Within PBE+rVV10L, AlB2-type VB2 (space group P6/mmm) is found to have a density of states within about 0.4 eV of the Fermi level of 0.411 states/eV per atom.
Within PBEsol, N substituting for O (site 1 of 3) in BaSrTa2O6 (space group P4/mmm) (1 in 24) is found to have a density of states within about 0.4 eV of the Fermi level of 0.222 states/eV per atom.
Within LDA, S substituting for P in LaNi2P2 (space group I4/mmm) (10% S) is found to have a density of states within about 0.4 eV of the Fermi level of 0.637 states/eV per atom.
Within PBEsol, Hf<sub>2</sub>CoNiPt<sub>2</sub>Si<sub>4</sub> (space group Cm, no. 8) is found to have a density of states within about 0.4 eV of the Fermi level of 0.563 states/eV per atom and an energy of mixing from Hf2CoNi3Si4 and Hf2CoPt3Si4 in the Cm structure of -5.392 meV/atom.
Within SCAN, a neutral missing Nb atom (v<sub>Nb</sub>) (site 3 of 5) in TaNb<sub>5</sub>C<sub>2</sub>N<sub>4</sub> (space group P1, no. 1) (24-atom simulation cell) is found to have a density of states within about 0.4 eV of the Fermi level of 0.326 states/eV per atom.
LaNi<sub>2</sub>Si (space group R-3m, no. 166) was studied in PBEsol, where its density of states within about 0.4 eV of the Fermi level equals 0.734 states/eV per atom.
A neutral Ga-on-Al antisite (Ga<sub>Al</sub>) (next to 4 N) in GaAlNAs (space group P3m1, no. 156) (32-atom simulation cell) was studied in PBEsol, where its density of states within about 0.4 eV of the Fermi level equals 0.105 states/eV per atom.
Within PBEsol, a neutral O vacancy (next to 2 Co, 1 Fe and 3 Li) in Li3FeCo2O6 (space group C2/m) (36-atom cell) is found to have a density of states within about 0.4 eV of the Fermi level of 0.280 states/eV per atom, a spin polarisation near the Fermi level of -42.89 %, a net spin moment of the cell of 11 μB and a largest spin moment on one atom of 3.614 μB.
Within PBE, a neutral missing Al atom (v<sub>Al</sub>) (site 1 of 6) in CoPt<sub>3</sub>Al<sub>6</sub> (space group P3m1, no. 156) (30-atom simulation cell) is found to have a density of states within about 0.4 eV of the Fermi level of 0.432 states/eV per atom.
Within PBE, Ta<sub>2</sub>TiVSi<sub>8</sub> (space group Cm, no. 8) is found to have a density of states within about 0.4 eV of the Fermi level of 0.467 states/eV per atom.
Within r2SCAN, Se substituting for S (4-fold site) in KCu4S3 (space group P4/mmm) (1 in 12) is found to have a density of states within about 0.4 eV of the Fermi level of 0.512 states/eV per atom.
Within PBEsol, a neutral Fe-on-Mn antisite (Fe<sub>Mn</sub>) in MnFe<sub>3</sub> (space group P4/mmm, no. 123) (32-atom simulation cell) is found to have a density of states within about 0.4 eV of the Fermi level of 1.070 states/eV per atom, a spin polarisation near the Fermi level of 39.77 %, a net spin moment of the cell of 58.71 μB and a largest spin moment on one atom of 2.330 μB.
Within r2SCAN, a neutral missing Se atom (v<sub>Se</sub>) (site 5 of 5) in Pt<sub>3</sub>TeSe<sub>5</sub> (space group P3m1, no. 156) (36-atom simulation cell) is found to have a density of states within about 0.4 eV of the Fermi level of 0.286 states/eV per atom.
Within WC, a neutral Co-on-Al antisite (Co<sub>Al</sub>) (next to 6 Al and 4 Co) in HfCo<sub>4</sub>Al<sub>8</sub> (space group C2/m, no. 12) (26-atom simulation cell) is found to have a density of states within about 0.4 eV of the Fermi level of 0.724 states/eV per atom.
A neutral O interstitial in Pd (space group Fm-3m) (27-atom cell) was studied in vdW-DF-cx (remark: doubtful), where its density of states within about 0.4 eV of the Fermi level equals 1.480 states/eV per atom.
A Bi-for-Te substitution (Bi<sub>Te</sub>) in Hg<sub>2</sub>STe (space group R3m, no. 160) (substitution level 1/7) was studied in r2SCAN, where its density of states within about 0.4 eV of the Fermi level equals 0.166 states/eV per atom.